Simulation summary

PbFeO(BO3) (space group Pnma) by r2SCAN + SOC => magnetic anisotropy constant K 0.48 MJ/m³, E_MAE 0.26 meV per magnetic atom
tetragonal Tl4NpO5 (space group I4/m) by r2SCAN => valence-band separation Ev1 − Ev2 within the VBM spin channel 0.13 eV